{"formula": "K2Cr3Cl2F6", "sg": "P21/c", "xc": "r2SCAN+U", "net moment [μB/atom]": 0.0}
{"formula": "BaSrCuS3 (barium strontium copper sulfide)", "sg": "Cmcm", "xc": "r2SCAN+rVV10", "net moment [μB/atom]": 0.0}
{"formula": "Y3CoAl intermetallic", "sg": "C2/m", "xc": "DFT (r2SCAN)", "net moment [μB/atom]": 0.0}
{"formula": "YNb4S8 (yttrium niobium sulfide)", "sg": "P63/mmc", "xc": "DFT (r2SCAN)", "net moment [μB/atom]": 0.0}
{"formula": "Cs3Pt2O4 (cesium platinum oxide)", "sg": "Cmcm", "xc": "DFT (r2SCAN)", "net moment [μB/atom]": 0.0}
{"formula": "Cs4La3PaS8", "sg": "R-3m", "xc": "r2SCAN+rVV10", "net moment [μB/atom]": 0.0}
{"formula": "Ba6Pd2N (barium palladium nitride)", "sg": "P21/c", "xc": "DFT (r2SCAN)", "net moment [μB/atom]": 0.0}
{"formula": "Ti4VAu3", "sg": "P4/mmm", "xc": "DFT (r2SCAN)", "net moment [μB/atom]": 0.1}
{"formula": "Co3Ir intermetallic", "sg": "Pmmm", "xc": "DFT (r2SCAN)", "net moment [μB/atom]": 1.7}
{"formula": "Zn4MnO5 (zinc manganese oxide)", "sg": "P3m1", "xc": "r2SCAN+U", "net moment [μB/atom]": 0.0}
{"formula": "CoTaTe3", "sg": "P21/m", "xc": "r2SCAN+rVV10", "net moment [μB/atom]": 0.0}
{"formula": "KCaRu2O8 (potassium calcium ruthenium oxide)", "sg": "P-3m1", "xc": "DFT (r2SCAN)", "net moment [μB/atom]": 0.2}